Computed values

* ordered AlSb$_{0.125}$As$_{0.875}$ (space group F-43m, No. 216), W$_{\mathrm{Al}}$ center, ordered alloy, 16e, local environment 3As+1Sb, average bond 2.49 Å: r2SCAN with HSE06 band edges (remark: such peaks were too low in GaN) luminescence peak if a centre of charge 0 captures a hole radiatively 1.12 eV
* luzonite Ga3AlAs4 (space group P-43m), Re on Ga's site, an ordered alloy: r2SCAN with HSE06 band edges (remark: such peaks were too low in GaN) PL peak position for radiative electron capture by the +1 charge state 1.12 eV
* c-BN, Ta$_{\mathrm{i}}$ center: r2SCAN with HSE06 band edges (remark: a lower state may be missing; an unsure finite-size correction; the guest may have taken a host atom's site; such peaks were too low in GaN) PL peak position for radiative electron capture by the +3 charge state 3.06 eV
* orthorhombic Sb$_2$Se$_3$, Sn$_{\mathrm{Se}}$ center, Wyckoff 4c, CN = 3 (Sb), d$_{avg}$ = 2.87 Å: r2SCAN+rVV10 with HSE06 band edges (remark: such peaks were too low in GaN) luminescence peak if a centre of charge +3 captures a hole radiatively 0.38 eV
* InAl3P4 (space group P-43m), Sb on P's site, an ordered alloy: r2SCAN with HSE06 band edges (remark: such peaks were too low in GaN) PL peak position for radiative electron capture by the +1 charge state 2.03 eV